Calculated properties

[r²SCAN] MnFe4B2P in Fmmm, Cl substituting for P, 1 in 4: electronic density of states near the Fermi level (within about 0.4 eV) = 0.531 states/eV per atom, spin polarization near the Fermi level = -25.13 %, total magnetic moment per cell = 47.16 Bohr magnetons, largest on-site spin moment = 2.952 Bohr magnetons
[HSE] hexagonal W-Rh-Co compound W2Rh3Co3 in #187, neutral W vacancy (V_W) (site 1 of 2), periodic cell with 24 atoms: electronic density of states near the Fermi level (within about 0.4 eV) = 0.411 states/eV per atom, spin polarization near the Fermi level = -9.89 %, total magnetic moment per cell = 16.81 Bohr magnetons, largest on-site spin moment = 2.102 Bohr magnetons